Simulation summary

Task: estimate the r²SCAN+SOC result for Ag3Ru5 (Amm2, No. 38).
Answer: volume 15 Å³ per atom

Task: estimate the mBEEF result for ordered Ga0.75Al0.25As (Amm2, No. 38).
Answer: volume 23 Å³ per atom

Q: What does HSEsol give for Mg4ZnCd3In4 (P-43m)?
A: The volume is 24 Å³ per atom.

Task: estimate the HSE06 result for AlIn5Sb3As3 (P3m1, No. 156).
Answer: volume 31 Å³ per atom